Simulation summary

According to optB88-vdW//r²SCAN+rVV10, the reaction C8H17S* + H2O → OctSH + OH* at a full inhibitor layer of 1-octanethiol (bound by OctSH → C8H17S* + ½ H2; 6.1 per nm²) on clean (111) facet of Cu (1.48 nm² of surface per supercell) (remark: r2SCAN+rVV10 missed its lab check on layers' densities and losses) has a reaction energy before product desorption, relative to the separated reactants of 0.77 eV, a reaction energy to the fully separated products, referenced to the separated reactants of 2.65 eV, a ΔE_rxn (separated reactants → separated products, surface annealed) of 2.46 eV and a desorption energy of the gaseous by-product of 1.87 eV. At the rev-vdW-DF2//r²SCAN+rVV10 level, the reaction Si-H* + GeCl4 → Si-GeCl3* + HCl on H-terminated Si₀.₅Ge₀.₅(100)-(2×1) (one H per dimer atom) (1.22 nm² of surface per supercell) (remark: not checked against measurements; one random arrangement of the alloy; other bonds change too) shows a reaction energy before product desorption, relative to the separated reactants of -0.49 eV, a reaction energy to the fully separated products, referenced to the separated reactants of -0.38 eV and a desorption energy of the gaseous by-product of 0.12 eV. At the rev-vdW-DF2//r²SCAN+rVV10 level, the reaction O-H* + Ru(dmbd)(CO)3 → O-Ru(CO)3(dmbd·H)* (Ru(dmbd)(CO)3 = tricarbonyl(2,3-dimethylbutadiene)ruthenium) on Si(100)(2×1) saturated with one OH/H pair per dimer (all OH on one side of the row) (1.18 nm² of surface per supercell) (remark: not checked against measurements) shows a reaction energy before product desorption, relative to the separated reactants of -0.30 eV. According to optB88-vdW//r²SCAN+rVV10, the reaction O-H* + MoOCl4 → O-MoOCl3* + HCl on aminated monoclinic HfO₂(001) with 3.8 × 10¹⁴ cm⁻² bridging NH₂ and 3.8 × 10¹⁴ cm⁻² bridging OH (1.06 nm² of surface per supercell) (remark: not checked against measurements; the slab has a lower form) has a reaction energy to the fully separated products, referenced to the separated reactants of -0.31 eV. According to rev-vdW-DF2//r²SCAN+rVV10, the reaction HfCl4 → HfCl3* + Cl* at a full inhibitor layer of aniline (bound by aniline → C6H6N* + ½ H2; 4.0 per nm²) on (0001) face of ruthenium with atomic oxygen adsorbed in one of every four hcp hollows (2×2 periodicity) (1.76 nm² of surface per supercell) (remark: not checked against measurements; includes a rearrangement of the surface; other bonds change too; the inhibitors move aside, over an unknown barrier) has a reaction energy before product desorption, relative to the separated reactants of -0.56 eV. At the ωB97M-V//r²SCAN+rVV10 level, the reaction O-[C10H23Si]* + HfCl4 → O-HfCl3* + [C10H23Si]Cl at a full inhibitor layer of (dimethylamino)dimethyl(octyl)silane (bound by SiMe2(nOct)(NMe2) + H* → SiC10H23* + C2H7N; 2.8 per nm²) on OH-terminated amorphous SiO₂ (4.1 OH nm⁻²) (1.45 nm² of surface per supercell) (remark: not checked against measurements; one patch of a glass that a learned potential made; the slab has a lower form) shows a reaction energy before product desorption, relative to the separated reactants of 0.92 eV and a reaction energy to the fully separated products, referenced to the separated reactants of 0.88 eV. At the RPBE//r²SCAN+rVV10 level, the reaction C2H5S* → C2H5* + S* at a full inhibitor layer of diethyl disulfide (bound by Et2S2 → 2 C2H5S*; 2.8 per nm²) on pristine (100) surface of TiN (1.78 nm² of surface per supercell) (remark: r2SCAN+rVV10 missed its lab check on layers' densities and losses; the products may lie far above their lowest places) shows a reaction energy ΔE, products in the adsorbed state of 1.69 eV. According to optB88-vdW//r²SCAN+rVV10, the reaction Mo(C6H6)2 → Mo(C6H6)* + C6H6 on wurtzite CoO(0001) with 5.7 bridging OH per nm² (a model of native cobalt oxide) (1.40 nm² of surface per supercell) (remark: not checked against measurements; a structure isn't fully relaxed; this method nearly closes the oxide's gap) has a reaction energy before product desorption, relative to the separated reactants of -1.11 eV and a reaction energy to the fully separated products, referenced to the separated reactants of -1.05 eV. At the rev-vdW-DF2//r²SCAN+rVV10 level, the reaction C6H13F3NSi* → C3H4F3* + C3H9NSi* at a full inhibitor layer of (dimethylamino)dimethyl(3,3,3-trifluoropropyl)silane (bound by SiMe2(C2H4CF3)(NMe2) → SiC6H13NF3* + CH3*; 1.3 per nm²) on bare W(110) (1.48 nm² cell) (remark: r2SCAN+rVV10 missed its lab check on layers' densities and losses; the products may lie far above their lowest places) shows a reaction energy ΔE, products in the adsorbed state of 0.12 eV. At the optB88-vdW//r²SCAN+rVV10 level, the reaction Ru(cymene)(chd·H)* + H2 → RuH(cymene)(chd·H)* + H* (with that H on an atom that held the fragment) on amorphous Si3N4 with 4.3 NH2 and 4.3 NH per nm², carrying the product of N-H* + Ru(cymene)(chd) → N-Ru(cymene)(chd·H)* (1.16 nm² of surface per supercell) (remark: not checked against measurements; its edge-sharing tetrahedra may be unusually reactive; one patch of a glass that a learned potential made; the reference surface relaxed to a lower form; the slab has a lower form; the surface rearranged as it relaxed) shows a reaction energy before product desorption, relative to the separated reactants of 0.28 eV. According to r²SCAN+rVV10, the reaction Hf(NMe2)4 → C8H23HfN4* + H* (by C-H scission; Hf(NMe2)4 = tetrakis(dimethylamido)hafnium) on pristine (110) surface of RuO₂ (1.18 nm² of surface per supercell) (remark: not checked against measurements; r2SCAN+rVV10's magnetism here may be an artefact) has a reaction energy before product desorption, relative to the separated reactants of -4.85 eV. According to optB88-vdW//r²SCAN+rVV10, the reaction O-[C3H9Si]* + MoCl5 → O-MoCl4* + [C3H9Si]Cl at a full inhibitor layer of (dimethylamino)trimethylsilane (bound by SiMe3(NMe2) + H* → SiC3H9* + C2H7N; 2.7 per nm²), less one molecule per cell, on amorphous MoO₃ surface bearing 4.1 OH groups per square nanometer, a model of the native oxide on Mo metal (1.46 nm² of surface per supercell) (remark: not checked against measurements; a product has no bond to the surface, and might desorb; a surface atom is drawn up, over an unknown barrier; its electronic state is in doubt; may be too low, as electrons probably enter the slab's coarsely sampled conduction band; one patch of a glass that a learned potential made; other bonds change too) has a reaction energy before product desorption, relative to the separated reactants of -0.19 eV and a reaction energy to the fully separated products, referenced to the separated reactants of 0.45 eV. According to rev-vdW-DF2//r²SCAN+rVV10, the reaction [C4H9S]* + MoCl5 → Cl* + [C4H9S]MoCl4 at a full inhibitor layer of butanethiol (bound by BuSH → C4H9S* + H*; 4.4 per nm²) on bare NiSi(010), in the setting Pnma, whose b is the shortest axis (1.13 nm² cell) (remark: not checked against measurements; other bonds change too; the slab has a lower form) has a reaction energy before product desorption, relative to the separated reactants of -1.02 eV and a reaction energy to the fully separated products, referenced to the separated reactants of 0.21 eV. At the r²SCAN+rVV10 level, the reaction Hf(MeCp)2Me2 → HfC12H13* + H* + CH3* + CH3* (in which further bonds part too; Hf(MeCp)2Me2 = dimethylbis(methylcyclopentadienyl)hafnium) on clean (110) facet of Mo (1.12 nm² of surface per supercell) (remark: not checked against measurements; other bonds change too) shows a reaction energy before product desorption, relative to the separated reactants of -4.19 eV. At the rev-vdW-DF2//r²SCAN+rVV10 level, the reaction O-H* + WOCl4 → O-WOCl3* + HCl at a full inhibitor layer of aniline (bound by aniline + OH* → C6H6N* + H2O; 4.5 per nm²), less one molecule per cell, on OH-terminated amorphous Al₂O₃ (7.2 OH nm⁻²) (1.11 nm² of surface per supercell) (remark: not checked against measurements; one patch of a glass that a learned potential made; the slab has a lower form) shows a reaction energy to the fully separated products, referenced to the separated reactants of 1.03 eV. According to rev-vdW-DF2//r²SCAN+rVV10, the reaction O-H* + MoCl5 → O-MoCl4* + HCl on hydroxylated (0001) surface of hexagonal La₂O₃ with 10.0 OH groups per nm² (1.20 nm² of surface per supercell) (remark: not checked against measurements; the slab has a lower form; the surface has many forms, and lower ones may exist) has a reaction energy before product desorption, relative to the separated reactants of -2.60 eV, a reaction energy to the fully separated products, referenced to the separated reactants of -2.48 eV and a desorption energy of the gaseous by-product of 0.12 eV.